Computed values

Calculations on the reaction NO* → N* + O* on Ni/Si-terminated NiSi(010) (axes b < a < c) with RPBE//rev-vdW-DF2 yield an activation barrier from the adsorbed reactant of 0.21 eV. With HSE06 ΔSCF on r2SCAN+rVV10 geometries, we obtain for a surface Si atom (bonded to O and 2 C, and to O of the adsorbate; 1.3 Å below the adsorbate-free surface's top heavy atom) beside reacted acetone (turned into C4H9O (with CH3 from the slab, on Si)) on low-cristobalite SiO<sub>2</sub> (101) facet carrying trimethylsilyloxy groups at 2.4/nm² and OH at 2.4/nm² (adsorption density 0.61 nm⁻²) (remark: its lab check passed, but had no case like this; one of several forms of this termination; other products may be lower) a core-level Si 2p3/2 binding energy (from the vacuum level of the adsorbate-free surface, calibrated to one measured line) of 106.09 eV and a core-level Si 2p3/2 binding-energy shift (relative to the substrate's own line) of -1.78 eV. With r2SCAN+rVV10//rev-vdW-DF2, we obtain for the loss of one Cl atom from adsorbed MoOCl<sub>2</sub> to the Mo(321) surface, leaving MoOCl* and Cl* (remark: the same calculation in rev-vdW-DF2 missed its lab check; no saddle, as the path falls straight to the products; the top lies below the separated reactants or products) an energy of the proposed path's top above the adsorbed reactant of -0.03 eV. Calculations on the 11 O atoms (those within 4 Å of the defect) at interstitial H (charge -1; as H on metal; nearest metals In at 1.8 Å, In at 2.1 Å, Ga at 3.3 Å, Zn at 3.4 Å and In at 3.6 Å) in amorphous In-Ga-Zn oxide (In:Ga:Zn = 2:2:1) with r2SCAN (remark: not checked against measurements; a learned potential made the glass; usually not the lowest form at this charge; without the cell's charged background, about 0.2 eV higher per unit of positive charge) yield a mean initial-state O 1s binding-energy shift (relative to the same atoms without the defect) of -0.23 eV. Calculations on an O atom (bonded to 1 In, 1 Ga and 1 Zn; 3.57 Å from the defect) at interstitial H (charge -1; as H on metal; nearest metals In at 1.7 Å, In at 2.1 Å, Zn at 2.5 Å, In at 3.2 Å and In at 3.4 Å) in amorphous multicomponent oxide with In, Ga and Zn cations in a mole ratio of 2:1:1 with HSE06 on r2SCAN geometries (remark: such values missed their lab check; a learned potential made the glass; usually not the lowest form at this charge; includes a lasting rearrangement of the glass) yield a quadrupole coupling C_Q of ¹⁷O of 4.90 MHz. With LDA, we obtain for polar orthorhombic (Pca21) Hf0.5Zr0.5O2 with Y on 3.12% of the cation sites and Ta on 3.12% of the cation sites (stress-free, one quasi-random Hf15Zr15YTaO64 cell, single domain, axis 1 the long one and 3 along the polarization as counted from fluorite) (remark: not checked against measurements) a piezoelectric constant e33 of -1.63 C/m², a piezoelectric constant e31 of -1.30 C/m², a piezoelectric constant e32 of -1.52 C/m², a piezoelectric constant e15 of -0.18 C/m² and a piezoelectric constant e24 of 0.75 C/m². Calculations on the sublimation of crystalline Ta<sub>2</sub>Br<sub>10</sub> as intact molecules (molecular solid crystallizing in C2/m, primitive cell containing 3 formula units) with r2SCAN+rVV10//rev-vdW-DF2 (remark: the same calculation in rev-vdW-DF2 missed its lab check on differences between like compounds) yield a static sublimation energy (no vibrations) of 144.5 kJ/mol and a sublimation enthalpy at 298 K of 139.5 kJ/mol. Calculations on the 180° domain boundary on (31-40) in wurtzite GaN (kinked IDB*, kink spacing 3½ cells, migrating by kink motion, +3% biaxial strain perpendicular to the polar axis) with r2SCAN (remark: not checked against measurements) yield a wall energy of 298.5 mJ/m², a barrier for the whole wall to move one step of 123.8 mJ/m² and a change in polarization across the wall of 246.3 μC/cm². Calculations on the post-reactive complex for AlH(CH<sub>3</sub>)<sub>2</sub> + Si<sub>2</sub>H<sub>6</sub> → AlH<sub>2</sub>(CH<sub>3</sub>) + CH<sub>3</sub>SiH<sub>2</sub>SiH<sub>3</sub> (ligand exchange, gas phase) (spin multiplicity 1) with ωB97X-D3(BJ) yield an entropy at 298 K and 1 bar relative to the separated reactants of -154.9 J/(mol K), a Al-Si distance (additional bond between the two reactants) of 2.96 Å, a Al-Si Mayer bond order (additional bond between the two reactants) of 0.16, a Al-H distance (additional bond between the two reactants) of 1.91 Å, a Al-H Mayer bond order (additional bond between the two reactants) of 0.22 and a total Hirshfeld charge on the first reactant's atoms of -0.01 e. Calculations on t-phase ZrO<sub>2</sub> (P42/nmc) with 6.25% Ni (cation-site basis) and 3.12% compensating O vacancies (O-site basis) (stress-free, Zr<sub>30</sub>Ni<sub>2</sub>O<sub>62</sub> SQS supercell, one configuration) with r2SCAN+rVV10 yield a density of 6.003 g/cm³ and an effective polar phonon frequency of 233 cm-1. With rev-vdW-DF2, we obtain for HN(CH<sub>3</sub>)<sub>2</sub>* on Al-terminated Al<sub>3</sub>Ti(110) (remark: this method missed its lab check) an adsorption energy (negative if bound) of -1.14 eV and a formation energy (against CH4(g), NH3(g) and H2(g)) of 0.75 eV. Calculations on the reaction [C2H3O2]* + Ru(tmm)(CO)3 → [C2H3O2]Ru(tmm)(CO)2* + CO (Ru(tmm)(CO)3 = tricarbonyl(trimethylenemethane)ruthenium) at a full inhibitor layer of acetic acid (bound by AcOH + OH* → C2H3O2* + H2O; 3.9 per nm²), less one molecule per cell, on amorphous Ta2O5 with 4.7 OH per nm² (1.27 nm² cell) with HSE06-D3(BJ)//r2SCAN+rVV10 (remark: not checked against measurements; one patch of a glass that a learned potential made; the slab has a lower form) yield a reaction energy (from the separated reactants to the adsorbed products) of 0.11 eV and a reaction energy (from the separated reactants to the separated products) of 0.37 eV. With r2SCAN, we obtain for a titanium-for-aluminum substitution (Ti<sub>Al</sub>) in Al<sub>3</sub>Nb (I4/mmm, tetragonal) (Al site (2b) in the TiAl3-type structure) a relaxation volume (256-site supercell) of 3.2 Å³, a distance from the defect atom to the nearest Nb atom of 2.77 Å and a Bader charge of the Ti defect atom of 0.96 e. Calculations on aqueous [MoO2Cl2(OH)]²⁻ (trigonal bipyramidal, doublet) with B3LYP-D4/C-PCM with no outer waters yield a highest harmonic wavenumber of 3746 cm-1. Calculations on the reaction Ru(C6H6)(chd) → C12H13Ru* + H* (by C-H scission, and then H2O leaves to the gas, taking the surface's OH with it; Ru(C6H6)(chd) = (benzene)(1,3-cyclohexadiene)ruthenium) on native copper oxide modeled as Cu<sub>2</sub>O(100) with 5.6 bridging OH nm⁻² (lateral cell area 1.43 nm², under 10 Pa of gas) with transition-state theory on r2SCAN+rVV10 (remark: this method missed its lab check on sticking probabilities; a lower path may exist; an upper limit) yield a log10 of the net rate per site in s⁻¹, ignoring competing reactions (150 °C) of -6.7, a log10 of the net rate per site in s⁻¹, ignoring competing reactions (250 °C) of -5.5, a log10 of the net rate per site in s⁻¹, ignoring competing reactions (350 °C) of -4.7 and a log10 of the net rate per site in s⁻¹, ignoring competing reactions (450 °C) of -4.0. With B2GP-PLYP-D3(BJ)//ωB97X-D3(BJ), we obtain for the gas-phase ion-pair formation e⁻ + SiHMe2Cl → SiHMeCl⁺ + CH3⁻ + e⁻ (remark: not checked against measurements) a thermochemical threshold energy at 0 K of 11.09 eV. With ωB97M-V//ωB97X-D3(BJ), we obtain for the gas-phase dissociation Ta(NtBu)(OH)3⁻ → Ta(OH)3 + NtBu⁻ (remark: not checked against measurements; the ion is at best metastable) a dissociation energy at 0 K of 5.15 eV. With r2SCAN, we obtain for RuSi (Pm-3m, cubic) (stretched along [111], otherwise unconstrained) a true tensile stress (at 1% tensile strain) of 2.04 GPa, a true tensile stress (at 2.5% tensile strain) of 5.24 GPa, a true tensile stress (at 5% tensile strain) of 10.0 GPa and a true tensile stress (at 7.5% tensile strain) of 13.9 GPa. With detailed balance with unit sticking on rev-vdW-DF2, we obtain for Al(C<sub>2</sub>H<sub>5</sub>)<sub>2</sub>Cl adsorbate on the aluminum-terminated (001) face of θ-CuAl<sub>2</sub> (remark: this method missed its lab check on binding energies) a log10 of the desorption rate constant in s⁻¹ (200 °C) of 2.1, a log10 of the desorption rate constant in s⁻¹ (300 °C) of 4.8 and a log10 of the desorption rate constant in s⁻¹ (400 °C) of 6.6. Calculations on an O atom (bonded to 1 In and 3 Zn; 3.36 Å from the defect) at an O vacancy (charge +2; the missing O was bonded to 4 Zn; nearest metals Zn at 2.4 Å, Zn at 2.5 Å, Zn at 2.6 Å, Zn at 2.6 Å and Zn at 3.3 Å) in amorphous In-Zn-O with In:Zn = 1:3 with r2SCAN (remark: not checked against measurements; a learned potential made the glass; includes a lasting rearrangement of the glass; without the cell's charged background, about 0.2 eV higher per unit of positive charge; with the core hole its sign may differ) yield an initial-state O 1s binding-energy shift (relative to its element's mean in the defect-free film) of -0.60 eV and an initial-state O 1s binding-energy shift (relative to the same atom without the defect) of -0.46 eV. Calculations on the wurtzite polymorph of GaN with As substituting for 8.33 of every 100 anions (supercell of Ga<sub>48</sub>N<sub>44</sub>As<sub>4</sub>, σ<sub>ij</sub> = 0 for all components) with r2SCAN+rVV10 yield a mean Bader charge of Ga of 1.60 e, a mean Bader charge of N of -1.64 e and a mean Bader charge of As of -1.05 e. Calculations on an aluminum vacancy complexed with a silicon-for-aluminum substitution (V<sub>Al</sub>–Si<sub>Al</sub>) in alpha-Al<sub>2</sub>O<sub>3</sub> (charge +1, spin 3/2, about C3 symmetry, nucleus: O with 4 Al at 1.85 to 2.03 Å, 2.74 Å from the atom with the most spin, mean of 3 alike) with HSE06 (remark: the ground state is unsure) yield an isotropic ¹⁷O hyperfine coupling a of -0.89 MHz, an axial ¹⁷O hyperfine coupling b (A∥ = a + 2b) of -1.18 MHz, a quadrupole coupling eQVzz/h of ¹⁷O of 1.90 MHz, a field-gradient asymmetry η of 0.54, a net spin on the atom (in its Voronoi cell) of 0.019 electrons and a net s spin on the atom (in its PAW sphere) of 0.001 electrons. Calculations on the elementary step Hf(HN(CH<sub>3</sub>)<sub>2</sub>)(NH<sub>2</sub>)* ⟶ Hf(NH<sub>2</sub>)* + HN(CH<sub>3</sub>)<sub>2</sub>* on Hf/N-terminated HfN(100) with harmonic transition-state theory on RPBE//rev-vdW-DF2 (remark: the program warned about an electronic state; no saddle, as the path falls straight to the products) yield a log10 of the forward rate constant in s⁻¹ (200 °C) of -0.4, a log10 of the forward rate constant in s⁻¹ (300 °C) of 1.7, a log10 of the forward rate constant in s⁻¹ (400 °C) of 3.1 and a log10 of the backward rate constant in s⁻¹ (300 °C, per site at unit coverages) of 6.1. Calculations on polar orthorhombic (Pca21) ZrO2 with La on 6.25% of the cation sites and compensating vacancies on 1.56% of the O sites ((001) film at -2% biaxial strain, one quasi-random Zr30La2O63 cell, single domain, axis 1 the long one and 3 along the polarization as counted from fluorite) with PBEsol (remark: not checked against measurements) yield an elastic constant C11 of 386 GPa, an elastic constant C22 of 342 GPa, an elastic constant C33 of 373 GPa, an elastic constant C23 of 136 GPa, an elastic constant C13 of 132 GPa and an elastic constant C12 of 171 GPa. With ωB97M-V//ωB97X-D3(BJ), we obtain for the dissociation of gaseous RuBr<sub>2</sub>(CO)<sub>2</sub>⁻ into RuBr<sub>2</sub>(CO)⁻ and CO (remark: not checked against measurements) a dissociation energy at 0 K of 1.50 eV. With LAK on r2SCAN geometries, we obtain for the 4H polytype of SiC (P6₃mc) in which nitrogen occupies 0.781% of the carbon sites (3.8×10²⁰ dopants per cm³) (periodically repeated neutral dopants, h site coordinated by 4 Si, r2SCAN lattice constants of the pristine host, site symmetry 3m, no SOC) (remark: not checked against measurements; another form is close in energy, and other methods may prefer it) a Fermi level above the conduction band edge (undoped host with as many electrons in jellium) of 0.207 eV. Calculations on the dissociative attachment of a free electron to MoFCl<sub>3</sub> (gas phase, products MoFCl<sub>2</sub>⁻ and Cl) with r2SCAN-D4//ωB97X-D3(BJ) (remark: not checked against measurements) yield a thermochemical threshold energy at 0 K of 1.63 eV. With harmonic transition-state theory on optB88-vdW//rev-vdW-DF2, we obtain for the reaction CCHCCH<sub>2</sub>O* + O* → CCHCCHO* + OH* on the Ru(10-11) surface (remark: the same calculation in rev-vdW-DF2 missed its lab check on barriers) a log10 of the forward rate constant in s⁻¹ (200 °C, per site at unit coverages) of -2.4, a log10 of the forward rate constant in s⁻¹ (300 °C, per site at unit coverages) of 0.4, a log10 of the forward rate constant in s⁻¹ (400 °C, per site at unit coverages) of 2.3 and a log10 of the backward rate constant in s⁻¹ (300 °C, per site at unit coverages) of 1.0. With HSE06 on r2SCAN geometries, we obtain for an O atom (bonded to 3 Ga; to 2 Ga without the defect; 2.83 Å from the defect) at an O vacancy holding one H (charge -1; as H on metal; the missing O was bonded to 4 Ga; nearest metals Ga at 1.9 Å, Ga at 2.1 Å, Ga at 2.2 Å, Ga at 2.3 Å and Ga at 3.2 Å) in Ga<sub>2</sub>O<sub>3</sub> with an amorphous structure (remark: such values missed their lab check; a learned potential made the glass; metals trap two of the electrons, and in HSE06 such forms are almost never as stable as charge +1) a quadrupole coupling C_Q of ¹⁷O of 5.70 MHz. Calculations on a ruthenium-for-hafnium substitution (Ru<sub>Hf</sub>) in monoclinic HfO<sub>2</sub> (charge +1, spin 3/2, about C1 symmetry, nucleus: O with 1 Ru at 1.93 Å and 2 Hf at 2.11 Å, 1.93 Å from the atom with the most spin) with HSE06 yield a net p spin on the atom (in its PAW sphere) of 0.064 electrons. Calculations on rocksalt SnAs (Fm-3m, cubic) with r2SCAN + Boltzmann transport with electron-phonon scattering (remark: this method missed its lab check; the phonons aren't converged) yield a phonon-limited resistivity at 295 K of 9.48 μΩ cm and an electron mean free path at 295 K, as ρλ over the phonon-limited resistivity of 10.2 nm. Calculations on a 4-atom Nb cluster on a single sheet of h-BN (most stable configuration found, no reaction with the surface) with r2SCAN+rVV10 (remark: this method missed its lab check) yield a binding energy per atom against isolated adatoms (positive if bound) of 2.65 eV, an energy to detach one atom as an isolated adatom of 3.03 eV, an energy per atom relative to the bulk metal of 3.18 eV, a binding energy per atom against free atoms (positive if bound) of 3.58 eV and an energy to split into adsorbed clusters of 2 and 2 atoms of 4.41 eV.